Computed values

Formula, Symmetry, Case, Theory, Remark, Result
Ba₃SrTa₂O₉, "P3̄m1, #164", -1.2% biaxial strain parallel to (101̄0), HISS, -, "calculated smallest direct gap 5.896 eV; energy relative to the unstrained cell 2.764 meV/atom; mean in-plane stress, positive in tension -2.442 GPa"
ordered Na₂Se₀.₅S₀.₅, "P4/mmm, #123", -, HSE06 hybrid DFT, doubtful: it includes the strain energy of another functional's geometry, energy of mixing from Na2Se and Na2S in the Fm-3m structure 4.730 meV/atom
TiMoSi₄C₆, "Pmm2, #25", -, HSE12s, -, volume 11.0 Å³ per atom
YScZn₆, "P4/mmm, #123", -, DFT-LDA, -, volume 15.0 Å³ per atom
ScIn₂BN₄, "C2/m, #12", -, PET-OMat-S (machine-learned potential), -, lowest optical phonon at the zone centre (negative if imaginary) -630.7 cm⁻¹
Sr₂CdSe₃, "Immm, #71", -, r2SCAN meta-GGA, -, lowest optical phonon at the zone centre (negative if imaginary) -56.90 cm⁻¹; mean electronic relative permittivity 5.984; long-wavelength refractive index (mean over directions) 2.446
W₄Mo₃, "R3m, #160", -, MACE-MPA-0 (machine-learned potential), -, lowest optical phonon at the zone centre (negative if imaginary) 134.4 cm⁻¹
Cd₂HfO₄, "C2/m, #12", -, r2SCANh, -, volume 13.5 Å³ per atom
Ca₂La₄CoNi₃, "Cm, #8", -, DFT (PBEsol), -, volume 25.1 Å³ per atom
MgPb₄SeTe₄, "Imm2, #44", at the lattice parameters of MgHg₄SeTe₄, PET-OMat-S (machine-learned potential), -, lowest optical phonon at the zone centre (negative if imaginary) -53.42 cm⁻¹
SrGeF, R-3m, -, HSE06 hybrid DFT, -, calculated band gap 1.12 eV
Mo2ZrN, Cmmm, -, DFT (PBEsol), -, density of states within about 0.2 eV of the Fermi level 0.840 states/eV per atom; mean Fermi velocity 3.319 10⁵ m/s
LuScGe₂O₇, "C2, #5", -, HSE06 hybrid DFT, -, volume 13.0 Å³ per atom
Ti₂Cr₂C₃, "C2/m, #12", -, optB86b-vdW, doubtful: it includes the strain energy of another functional's geometry, formation energy -0.60 eV per atom
KCaBiI₆, "P312, #149", +1.6% biaxial strain parallel to (0001), DD-RSH-CAM, -, calculated smallest direct gap 4.559 eV
B2 HfNi, -, -, DFT (PBEsol), -, "density of states within about 0.2 eV of the Fermi level 0.887 states/eV per atom; mean Fermi velocity 4.895 10⁵ m/s; Drude plasma energy (mean over directions) 6.177 eV; resistivity times mean free path, ρλ (mean over directions) 6.744 10⁻¹⁶ Ω m²"